Computed values

## SrCaBi4O8 (Cm)
r2SCAN+D3(BJ) results
calculated density: 7.458 g/cm³
average nearest-neighbor distance ⟨dNN⟩: 2.120 Å
cell parameter a: 19.10 Å
cell parameter along the b axis: 4.292 Å
c: 5.944 Å
β angle of the conventional unit cell: 94.16 °

## La2Pt8NiPd (P6/mmm, No. 191)
DFT (PBEsol) results
compression modulus: 196 GPa

## VNb (Pmm2)
PET-OMat-S (machine-learned potential) results
remark: without LO-TO splitting
highest-frequency Γ mode without LO–TO splitting: 242 cm-1

## Mg7Bi2 (P-31m, No. 162)
PET-MAD-S 1.6 (machine-learned potential) results
cell volume per atom: 24.4 A^3/atom

## LaNiSb (P6_3/mmc, No. 194)
r2SCAN meta-GGA results
cell volume per atom: 23.8 A^3/atom

## LaInS2 (R-3m, No. 166)
GW (G0W0 from PBEsol) results
calculated VBM–CBM gap: 2.17 eV

## Cs2CaMgAg2S4 (C222)
HSE06 hybrid DFT results
energy at which optical absorption first reaches 10 per micrometre: 4.231 eV
reflectivity at 589 nm: 12.03 %
index of refraction at 589 nm: 2.062
optical extinction coefficient at a wavelength of 589 nm: 0.000
index of refraction at 193 nm: 1.947
optical extinction coefficient at a wavelength of 193 nm: 1.304

## monoclinic barium bismuthate (C2/m, No. 12)
DFT (PBEsol) results
near-Fermi-level density of states (DOS, window half-width ≈ 0.2 eV): 0.054 states/eV per atom

## Cs2Hg2Se3 (C2/m, No. 12)
HSE06 hybrid DFT results
calculated lowest direct band-gap energy E_dir: 1.116 eV

## RbCaSbBr6 (P312, No. 149)
r2SCAN meta-GGA results
calculated VBM–CBM gap: 3.36 eV

## PtPd2Ni6 (C2/m, No. 12)
r2SCAN meta-GGA results
cell volume per atom: 12.2 A^3/atom

## MnFe3Co2Ni2 (Amm2), at 10 GPa
optPBE-vdW results
net spin moment: 1.05 μ_B/atom

## GaSeBr7 (Pc, No. 7)
evGW0@r2SCAN results
calculated lowest direct band-gap energy E_dir: 4.354 eV

## Hf3Ge2 (P4/mbm, No. 127)
HSE03 results
cell volume per atom: 18.9 A^3/atom

## C6N6Se3 (P2_1, No. 4), under 2 GPa
r2SCAN+D3(BJ) results
calculated density: 3.072 g/cm³
average nearest-neighbor distance ⟨dNN⟩: 1.365 Å
mean first-shell distance at the Se site: 1.816 Å

## silica (P1, No. 1), +1% axial strain in the [100] direction
HSE06 hybrid DFT results
remark: doubtful
reciprocal of the direction-averaged inverse hole effective mass: 4.400 m_0

## Cr6PdGa (Pm-3, No. 200)
PET-OMat-S (machine-learned potential) results
remark: without LO-TO splitting
highest-frequency Γ mode without LO–TO splitting: 302 cm-1

## VRh2Ga (I4/mmm)
TASK results
net spin moment: 0.29 μ_B/atom

## NaBaOH (P4/nmm)
DSH results
calculated lowest direct band-gap energy E_dir: 4.236 eV

## LaRu2GeSi (I4mm), +1.5% biaxial strain in the (001) plane
r2SCAN meta-GGA results
lattice strain perpendicular to the (001) planes: -1.236 %

## ZrPtSi (Pnma, No. 62)
HSE06 hybrid DFT results
calculated VBM–CBM gap: 0.00 eV

## N-Nb2O5 (C2/m), -3.6% biaxial strain in the (001) plane
HSE06 hybrid DFT results
calculated lowest direct band-gap energy E_dir: 3.751 eV
strain energy per atom: 47.69 meV per atom
mean biaxial stress (tension positive): -14.88 GPa
experiment: unstrained Nb2O5 (orthorhombic, Pbam): band gap = 3.5 eV

## Cr2Os (Fd-3m, No. 227)
DFT (PBEsol) results
near-Fermi-level density of states (DOS, window half-width ≈ 0.2 eV): 0.751 states/eV per atom

## PbTiSe3 (Pm-3m, No. 221)
DFT-LDA results
cell volume per atom: 23.4 A^3/atom